First-principles data

r²SCAN+rVV10 predicts that the reaction O-H* + HfCp2Me2 → O-Hf(C5H5)2Me* + CH4 (HfCp2Me2 = bis(cyclopentadienyl)dimethylhafnium) at a full inhibitor layer of (dimethylamino)trimethylsilane (bound by SiMe3(NMe2) + H* → SiC3H9* + C2H7N; 2.5 per nm²) on amorphous HfO2 with 6.7 OH per nm² (1.19 nm² cell) (remark: one patch of a glass that a learned potential made) has an interatomic distance between the reacting hydrogen and carbon atoms at the transition state of 1.43 Å, an interatomic distance between the reacting hafnium and oxygen atoms at the transition state of 2.20 Å, an interatomic distance between the reacting oxygen and hydrogen atoms at the transition state of 1.18 Å and an interatomic distance between the reacting hafnium and carbon atoms at the transition state of 2.56 Å. r²SCAN+rVV10 predicts that the reaction O-H* + Ru(EtCp)2 → O-Ru(EtCp)* + EtCpH (Ru(EtCp)2 = bis(ethylcyclopentadienyl)ruthenium) at a full inhibitor layer of butanal (bound by butanal + H* → C4H9O*; 3.0 per nm²), less one molecule per cell, on monoclinic ZrO2(-111), hydroxylated (4.5 bridging OH per nm²) (1.33 nm² surface unit cell) (remark: an unconfirmed saddle) has an interatomic distance between the reacting hydrogen and carbon atoms at the transition state of 1.09 Å, an interatomic distance between the reacting ruthenium and oxygen atoms at the transition state of 2.61 Å, an interatomic distance between the reacting oxygen and hydrogen atoms at the transition state of 2.17 Å, a smallest of 5 reacting Ru–C interatomic distances at the saddle point of 2.15 Å and a TS Ru–C distance (reacting, longest of 5) of 2.64 Å. r²SCAN+rVV10 predicts that the reaction O-H* + RuCpEt(CO)2 → O-Ru(C5H5)(CO)2* + C2H6 (RuCpEt(CO)2 = dicarbonyl(cyclopentadienyl)(ethyl)ruthenium) at a full inhibitor layer of (dimethylamino)trimethylsilane (bound by SiMe3(NMe2) + H* → SiC3H9* + C2H7N; 2.8 per nm²), less one molecule per cell, on amorphous SiO2 with 4.1 OH per nm² (1.45 nm² cell) (remark: a spectator ligand has slipped on or left its metal; one patch of a glass that a learned potential made; the slab has a lower form) has an interatomic distance between the reacting hydrogen and carbon atoms at the transition state of 1.43 Å, an interatomic distance between the reacting ruthenium and oxygen atoms at the transition state of 2.21 Å, an interatomic distance between the reacting oxygen and hydrogen atoms at the transition state of 1.20 Å and an interatomic distance between the reacting ruthenium and carbon atoms at the transition state of 2.32 Å. r²SCAN+rVV10 gives the reaction N-H* + Ru(dmpd)2 → N-Ru(dmpd)* + Hdmpd (Ru(dmpd)2 = bis(2,4-dimethylpentadienyl)ruthenium) at a full inhibitor layer of acetic acid (bound by AcOH + NH2* → C2H3O2* + NH3; 4.3 per nm²), less one molecule per cell, on amorphous Si3N4 with surface densities of 4.3 NH2 and 4.3 NH per nm² (1.16 nm² surface unit cell) (remark: a spectator ligand has slipped on or left its metal; one patch of a glass that a learned potential made; the slab has a lower form) an interatomic distance between the reacting hydrogen and carbon atoms at the transition state of 1.41 Å, an interatomic distance between the reacting ruthenium and nitrogen atoms at the transition state of 2.39 Å, an interatomic distance between the reacting nitrogen and hydrogen atoms at the transition state of 1.46 Å, a smallest of 5 reacting Ru–C interatomic distances at the saddle point of 2.16 Å and a TS Ru–C distance (reacting, longest of 5) of 2.29 Å. r²SCAN+rVV10 gives the reaction O-H* + AlMe2(OiPr) → O-AlMe(OiPr)* + CH4 (AlMe2(OiPr) = isopropoxodimethylaluminium) at a full inhibitor layer of aniline (bound by aniline + OH* → C6H6N* + H2O; 4.5 per nm²) on a-Al2O3 with a surface OH coverage of 7.2 per nm² (1.11 nm² surface unit cell) (remark: one patch of a glass that a learned potential made; the slab has a lower form) an interatomic distance between the reacting hydrogen and carbon atoms at the transition state of 1.41 Å, an interatomic distance between the reacting aluminum and oxygen atoms at the transition state of 2.96 Å, an interatomic distance between the reacting oxygen and hydrogen atoms at the transition state of 1.21 Å and an interatomic distance between the reacting aluminum and carbon atoms at the transition state of 2.04 Å. r²SCAN+rVV10 gives the reaction O-H* + Ru(tmm)(CO)3 → O-Ru(CO)3(tmm·H)* (Ru(tmm)(CO)3 = tricarbonyl(trimethylenemethane)ruthenium) at a full inhibitor layer of ethanol (bound by EtOH + OH* → C2H5O* + H2O; 4.1 per nm²), less one molecule per cell, on amorphous TiO2 with 4.1 OH per nm² (1.46 nm² cell) (remark: one patch of a glass that a learned potential made) an interatomic distance between the reacting hydrogen and carbon atoms at the transition state of 1.49 Å, an interatomic distance between the reacting ruthenium and oxygen atoms at the transition state of 2.23 Å, an interatomic distance between the reacting oxygen and hydrogen atoms at the transition state of 1.16 Å and an interatomic distance between the reacting ruthenium and carbon atoms at the transition state of 3.62 Å. r²SCAN+rVV10 predicts that the reaction O-H* + Ru(tmm)(CO)3 → O-Ru(CO)3(tmm·H)* (Ru(tmm)(CO)3 = tricarbonyl(trimethylenemethane)ruthenium) at a full inhibitor layer of aniline (bound by aniline + OH* → C6H6N* + H2O; 3.9 per nm²), less one molecule per cell, on a-Ta2O5 with a surface OH coverage of 4.7 per nm² (1.27 nm² surface unit cell) (remark: one patch of a glass that a learned potential made; the slab has a lower form) has an interatomic distance between the reacting hydrogen and carbon atoms at the transition state of 1.28 Å, an interatomic distance between the reacting ruthenium and oxygen atoms at the transition state of 3.03 Å, an interatomic distance between the reacting oxygen and hydrogen atoms at the transition state of 1.50 Å and an interatomic distance between the reacting ruthenium and carbon atoms at the transition state of 2.37 Å. r²SCAN+rVV10 gives the reaction O-H* + Ru(tmm)(CO)3 → O-Ru(CO)3(tmm·H)* (Ru(tmm)(CO)3 = tricarbonyl(trimethylenemethane)ruthenium) at a full inhibitor layer of (dimethylamino)trimethylsilane (bound by SiMe3(NMe2) + H* → SiC3H9* + C2H7N; 2.5 per nm²), less one molecule per cell, on disordered RuO2 on Ru(0001) with an OH density of 3.8 nm⁻² (ruthenium native-oxide model) (1.57 nm² surface unit cell) (remark: one patch of a glass that a learned potential made; other bonds change too) an interatomic distance between the reacting hydrogen and carbon atoms at the transition state of 1.40 Å, an interatomic distance between the reacting ruthenium and oxygen atoms at the transition state of 2.95 Å, an interatomic distance between the reacting oxygen and hydrogen atoms at the transition state of 1.34 Å and an interatomic distance between the reacting ruthenium and carbon atoms at the transition state of 2.34 Å. r²SCAN+rVV10 predicts that the reaction O-H* + Ru(tmm)(CO)3 → O-Ru(CO)3(tmm·H)* (Ru(tmm)(CO)3 = tricarbonyl(trimethylenemethane)ruthenium) at a full inhibitor layer of ethanol (bound by EtOH + OH* → C2H5O* + H2O; 5.6 per nm²), less one molecule per cell, on Cu2O(100) with 5.6 bridging OH per nm² (a model of copper's native oxide) (1.43 nm² cell) has an interatomic distance between the reacting hydrogen and carbon atoms at the transition state of 1.44 Å, an interatomic distance between the reacting ruthenium and oxygen atoms at the transition state of 2.26 Å, an interatomic distance between the reacting oxygen and hydrogen atoms at the transition state of 1.16 Å and an interatomic distance between the reacting ruthenium and carbon atoms at the transition state of 3.10 Å. r²SCAN+rVV10 predicts that the reaction [C5H6O2]H* + Ru(EtCp)(dmpd) → [C5H6O2]Ru(EtCp)* + Hdmpd (Ru(EtCp)(dmpd) = (2,4-dimethylpentadienyl)(ethylcyclopentadienyl)ruthenium) at a full inhibitor layer of acetylacetone (enol) (bound by Hacac → C5H7O2* + ½ H2; 2.5 per nm²), less one molecule per cell, on Ru (0001), bare (1.57 nm² surface unit cell) has an interatomic distance between the reacting hydrogen and carbon atoms at the transition state of 1.48 Å, an interatomic distance between the reacting ruthenium and oxygen atoms at the transition state of 2.36 Å, an interatomic distance between the reacting oxygen and hydrogen atoms at the transition state of 1.17 Å, a smallest of 5 reacting Ru–C interatomic distances at the saddle point of 2.14 Å and a TS Ru–C distance (reacting, longest of 5) of 3.57 Å.